Simulation summary

r2SCAN+U+rVV10 run on VNbRb2Br6 in #164 finished: theoretical density = 4.41 g/cc, energy above the convex hull of competing phases = 60 meV per atom
r2SCAN run on Co3MnGe2 in #71 finished: theoretical density = 8.92 g/cc, energy above the convex hull of competing phases = 49 meV per atom, cohesive energy E_c = 4.36 eV atom⁻¹, total DOS at the Fermi energy = 0.28 per eV per atom
PBE run on VNbZrB6 in #183 finished: theoretical density = 6.07 g/cc, energy above the convex hull of competing phases = 18 meV per atom, cohesive energy E_c = 7.04 eV atom⁻¹, total DOS at the Fermi energy = 0.29 per eV per atom
r2SCAN run on FeBeLi4N4 in #23 finished: theoretical density = 2.70 g/cc, energy above the convex hull of competing phases = 118 meV per atom, cohesive energy E_c = 3.91 eV atom⁻¹
r2SCAN run on AlB2-type VB2 finished: theoretical density = 5.18 g/cc, energy above the convex hull of competing phases = -61 meV per atom, cohesive energy E_c = 6.46 eV atom⁻¹, total DOS at the Fermi energy = 0.39 per eV per atom; vs observed: density 5.1 g/cm³ (hexagonal, theoretical density), cohesive energy 6.43 eV per atom (hexagonal, atomization energy from thermochemical data at 298 K)
r2SCAN+rVV10 run on IO3 in #12 finished: theoretical density = 5.26 g/cc, energy above the convex hull of competing phases = 128 meV per atom, cohesive energy E_c = 2.63 eV atom⁻¹
r2SCAN+U run on FeRbF4 in #187 finished: theoretical density = 2.42 g/cc, energy above the convex hull of competing phases = 81 meV per atom
r2SCAN+U run on Cr4Ge2O9 in R32 finished: theoretical density = 4.77 g/cc, energy above the convex hull of competing phases = 27 meV per atom
r2SCAN run on Rh6NaGe4 in #187 finished: theoretical density = 9.21 g/cc, energy above the convex hull of competing phases = -21 meV per atom, cohesive energy E_c = 5.00 eV atom⁻¹, total DOS at the Fermi energy = 0.52 per eV per atom
r2SCAN+rVV10 run on MnRbTe2 in #119 finished: theoretical density = 4.76 g/cc, energy above the convex hull of competing phases = 138 meV per atom, cohesive energy E_c = 3.06 eV atom⁻¹, total DOS at the Fermi energy = 0.38 per eV per atom
r2SCAN run on NiCo2 in #166 finished: theoretical density = 9.20 g/cc, energy above the convex hull of competing phases = 10 meV per atom, cohesive energy E_c = 4.71 eV atom⁻¹, total DOS at the Fermi energy = 0.59 per eV per atom
r2SCAN run on CuSrN in #62 finished: theoretical density = 5.15 g/cc, energy above the convex hull of competing phases = -45 meV per atom, cohesive energy E_c = 4.04 eV atom⁻¹
r2SCAN+rVV10 run on FeVSb in #216, spin-paired calculation finished: theoretical density = 8.04 g/cc, cohesive energy E_c = 4.34 eV atom⁻¹
r2SCAN+U run on FeLa2NaO6 in #14 finished: theoretical density = 6.00 g/cc, energy above the convex hull of competing phases = 6 meV per atom
r2SCAN run on Sc3Ti2C5 in R-3m finished: theoretical density = 4.11 g/cc, energy above the convex hull of competing phases = 30 meV per atom, cohesive energy E_c = 6.67 eV atom⁻¹, total DOS at the Fermi energy = 0.24 per eV per atom
r2SCAN run on AlGd2 in #62 finished: theoretical density = 6.99 g/cc, energy above the convex hull of competing phases = 40 meV per atom, cohesive energy E_c = 4.18 eV atom⁻¹, total DOS at the Fermi energy = 0.77 per eV per atom; vs observed: density 7.116 g/cm³ (X-ray density)